According to harmonic transition-state theory on rev-vdW-DF2, the step in which adsorbed MoI₄ and adsorbed SiI₃ react to give adsorbed MoI₃ and adsorbed SiI₄ on Si-terminated tetragonal MoSi₂(112) (remark: this method missed its lab check on barriers; an adsorbate has partly split; close to its periodic image, so may depend on the cell's size; only an estimate, as no saddle converged) has a 300 °C reverse rate constant per site at unit coverages, log10(k/s⁻¹) of -5.2.
At the harmonic transition-state theory on optB88-vdW//rev-vdW-DF2 level, the reaction Ru(cymene)(chd)* → Ru(cyclo[C(C(CH3)2)CHCHC(CH3)CHCH])(chd)* + H* on Ru(0001) (chd: 1,3-cyclohexadiene, cymene: p-cymene) (remark: the same calculation in rev-vdW-DF2 missed its lab check on barriers; a bond is so stretched that an adsorbate may be little more than its pieces) shows a 300 °C reverse rate constant per site at unit coverages, log10(k/s⁻¹) of -8.7.
According to harmonic transition-state theory on rev-vdW-DF2, the dissociation of adsorbed CNH₂ to adsorbed NH₂ and C on the Ru/Si termination of CsCl-type RuSi(110) (remark: this method missed its lab check on barriers; the surface itself rearranges; a lower minimum than the products' lies just after the saddle) has a 300 °C reverse rate constant per site at unit coverages, log10(k/s⁻¹) of 4.8.
At the harmonic transition-state theory on optB88-vdW//rev-vdW-DF2 level, the reaction (Cp)* → CHCHCHCHCH* on Ni/Si-terminated NiSi(010) (axes b < a < c) (remark: the same calculation in rev-vdW-DF2 missed its lab check on barriers; the surface itself rearranges; the barrier may be too low, as DFT didn't follow the whole path) shows a lg(k_rev/s⁻¹) at 300 °C of 4.5.
According to harmonic transition-state theory on RPBE//rev-vdW-DF2, the reaction AlH(CH3)2F* → Al(CH3)2F* + H* on Al-terminated RuAl(100) precovered with 13.0 F per nm² (1.07 nm² cell) (remark: the layer rearranges into a higher form than its reference, and a lower one may exist; an adsorbed state may be short-lived; the surface itself rearranges; no saddle, and the path may rise further) has a 300 °C reverse rate constant per site at unit coverages, log10(k/s⁻¹) of 13.1.
According to harmonic transition-state theory on r²SCAN+rVV10//rev-vdW-DF2, the reaction NH3* → NH2* + H* on Mo/N-terminated β-Mo2N(001) (remark: the same calculation in rev-vdW-DF2 missed its lab check on barriers) has a 300 °C reverse rate constant per site at unit coverages, log10(k/s⁻¹) of 1.3 and a log10 γ at 300 °C, γ = reaction probability per gas-surface collision of -0.4.
At the harmonic transition-state theory on r²SCAN+rVV10//rev-vdW-DF2 level, the reaction AlI2* + NiCl2* → AlClI2* + NiCl* on Al/Ni-terminated NiAl(110) (remark: the same calculation in rev-vdW-DF2 missed its lab check on barriers; a pose with a barely broken bond is lower; further bonds break past the saddle) shows a 300 °C reverse rate constant per site at unit coverages, log10(k/s⁻¹) of 7.9.
According to harmonic transition-state theory on r²SCAN+rVV10//rev-vdW-DF2, MoOI₂* → MoOI* + I* on Mo(111) (remark: the same calculation in rev-vdW-DF2 missed its lab check on barriers) has a 300 °C reverse rate constant per site at unit coverages, log10(k/s⁻¹) of 8.7.
According to harmonic transition-state theory on optB88-vdW//rev-vdW-DF2, the reaction Ti(CH3)Cl2* → TiCl2* + CH3* on Si-terminated C54-TiSi2(111) (remark: the same calculation in rev-vdW-DF2 missed its lab check on barriers) has a 300 °C reverse rate constant per site at unit coverages, log10(k/s⁻¹) of 8.3.
At the harmonic transition-state theory on RPBE//rev-vdW-DF2 level, the reaction BO* → B* + O* on Si-terminated NbSi2(10-12) (remark: the surface itself rearranges) shows a 300 °C reverse rate constant per site at unit coverages, log10(k/s⁻¹) of 2.1.
At the harmonic transition-state theory on optB88-vdW//rev-vdW-DF2 level, the reaction Ti(C2H5)CpCl2* + H* → TiCpCl2* + C2H6* on Al-terminated Al3Ti(110) (remark: the same calculation in rev-vdW-DF2 missed its lab check on barriers; the barrier may be far too high, as the path may not begin at the reactant's lowest pose; the path may not begin at the reactant's pose) shows a 300 °C reverse rate constant per site at unit coverages, log10(k/s⁻¹) of -6.7.
According to harmonic transition-state theory on optB88-vdW//rev-vdW-DF2, adsorbed HCl + adsorbed O → adsorbed OH + adsorbed Cl over Rh(211) (remark: the same calculation in rev-vdW-DF2 missed its lab check on barriers; a reactant or product has no intact minimum) has a 300 °C reverse rate constant per site at unit coverages, log10(k/s⁻¹) of -2.8.
At the harmonic transition-state theory on RPBE//rev-vdW-DF2 level, H atom transfer from adsorbed CHOH to the Si-terminated (112) surface of tetragonal WSi₂, leaving HCO* shows a 300 °C reverse rate constant per site at unit coverages, log10(k/s⁻¹) of 3.1.
According to harmonic transition-state theory on RPBE//rev-vdW-DF2, the reaction Co(acac)* → Co* + acac* on Al/Co-terminated CoAl(110) (acac: acetylacetonate) (remark: may include the slab's own magnetism; the program warned about an electronic state; DFT didn't follow the whole path) has a 300 °C reverse rate constant per site at unit coverages, log10(k/s⁻¹) of 9.5.
At the harmonic transition-state theory on rev-vdW-DF2 level, the reaction Al(CH3CH(CH2)CH3)* + H* → Al* + CH3CH(CH3)CH3* on Al-terminated Al3Ta(110) (remark: this method missed its lab check on barriers) shows a 300 °C reverse rate constant per site at unit coverages, log10(k/s⁻¹) of -4.1.
At the harmonic transition-state theory on r²SCAN+rVV10//rev-vdW-DF2 level, *AlHF₂ → *AlHF + *F on the Al/Rh-terminated RhAl(110) facet (remark: the same calculation in rev-vdW-DF2 missed its lab check on barriers; a bond is so stretched that an adsorbate may be little more than its pieces) shows a 300 °C reverse rate constant per site at unit coverages, log10(k/s⁻¹) of 10.0.
At the harmonic transition-state theory on optB88-vdW//rev-vdW-DF2 level, the reaction SiH3N(C(CH3)(NCH3))(CH3)* → SiH2N(C(CH3)(NCH3))(CH3)* + H* on Ir(111) (remark: the same calculation in rev-vdW-DF2 missed its lab check on barriers; it probably has a faster way to split; no saddle, as the path falls straight to the products; a reactant or product has no intact minimum; further bonds break past the saddle) shows a 300 °C reverse rate constant per site at unit coverages, log10(k/s⁻¹) of 11.3.
According to harmonic transition-state theory on optB88-vdW//rev-vdW-DF2, the reaction Cu(cod)* → Cu(cyclo[CCH2CH2CHCHCH2CH2CH])* + H* on Al-terminated θ-CuAl2(001) (cod: 1,5-cyclooctadiene) (remark: the same calculation in rev-vdW-DF2 missed its lab check on barriers; the surface itself rearranges) has a 300 °C reverse rate constant per site at unit coverages, log10(k/s⁻¹) of 5.7.
At the harmonic transition-state theory on rev-vdW-DF2 level, the surface reaction AlH(CH₃)₂Cl* + Ti(CH₃)Cl₂* → Ti(CH₃)₂Cl₂* + AlH(CH₃)Cl* on the Al-terminated γ-TiAl(110) surface (remark: this method missed its lab check on barriers; close to its periodic image, so may depend on the cell's size; a lower path, on which other bonds change too, may exist; the barrier may be far too high, as the path may not begin at the reactant's lowest pose; only an estimate, as no saddle converged) shows a 300 °C reverse rate constant per site at unit coverages, log10(k/s⁻¹) of 3.6.
According to harmonic transition-state theory on rev-vdW-DF2, the elementary step MoOCl₄(ads) + Si(ads) → MoOCl₃(ads) + SiCl(ads) on the Si-terminated (110) surface of Mo₅Si₃ (remark: this method missed its lab check on barriers; a bond is so stretched that an adsorbate may be little more than its pieces) has a 300 °C reverse rate constant per site at unit coverages, log10(k/s⁻¹) of -5.4.
At the harmonic transition-state theory on r²SCAN+rVV10//rev-vdW-DF2 level, Ir(CH₂CHCH₂)₂(CH₂CHCH)* → Ir(CH₂CHCH₂)₂* + CH₂CHCH* on Al/Ir-terminated IrAl(110) (remark: the same calculation in rev-vdW-DF2 missed its lab check on barriers; a bond is so stretched that an adsorbate may be little more than its pieces) shows a 300 °C reverse rate constant per site at unit coverages, log10(k/s⁻¹) of 7.0.
According to harmonic transition-state theory on rev-vdW-DF2, the splitting of surface-bound SiH₂Cl₂ into surface-bound SiHCl₂ and H on the Co/Si-terminated (100) face of CoSi already carrying 20.5 adsorbed cobalt atoms per square nanometer (lateral cell area: 1.17 nm²) (remark: this method missed its lab check on clean surfaces' barriers; an adsorbed state may be short-lived; the saddle is mainly another motion than the bond's breaking; further bonds break past the saddle) has a 300 °C reverse rate constant per site at unit coverages, log10(k/s⁻¹) of -7.3.
At the harmonic transition-state theory on rev-vdW-DF2 level, WO(OH)Cl₂* → WO₂Cl₂* + H* on W(110) (remark: this method missed its lab check on barriers; a pose with a barely broken bond is lower) shows a 300 °C reverse rate constant per site at unit coverages, log10(k/s⁻¹) of 2.2.
According to harmonic transition-state theory on optB88-vdW//rev-vdW-DF2, the breakup of surface-bound SiCl₃I into an adsorbed SiCl₃ fragment and one iodine adatom on the scandium/silicon-terminated (010) face of ScSi (c the shortest axis, b the longest) (remark: the same calculation in rev-vdW-DF2 missed its lab check on barriers; the program warned about an electronic state; it probably has a faster way to split; no saddle, as the path falls straight to the products; a reactant or product has no intact minimum) has a 300 °C reverse rate constant per site at unit coverages, log10(k/s⁻¹) of 2.8.
At the harmonic transition-state theory on r²SCAN+rVV10//rev-vdW-DF2 level, cleavage of iodine from surface-bound SiHI₂, with SiHI and I both staying adsorbed, on TaSi₂(101̄2) terminated by silicon (remark: the same calculation in rev-vdW-DF2 missed its lab check on barriers; the surface itself rearranges; no saddle, as the path falls straight to the products) shows a 300 °C reverse rate constant per site at unit coverages, log10(k/s⁻¹) of 3.8.